{"formula": "AlTi2V2N3", "sg": "P63/mmc", "case": "(10-10) surface", "xc": "the study of adsorption in HSE06+D4 (starting from r2SCAN's structures)", "ΔE_H* (HSE06+D4) [eV]": -0.75, "ΔE_Cl* (HSE06+D4) [eV]": -1.92, "difference in adsorption energies ΔE_ads(H) − ΔE_ads(Cl) from D4-corrected HSE06 [eV]": 1.17}
{"formula": "GdCuSb₂", "sg": "#129", "xc": "r2SCAN+rVV10", "formation enthalpy [eV/atom]": -0.72}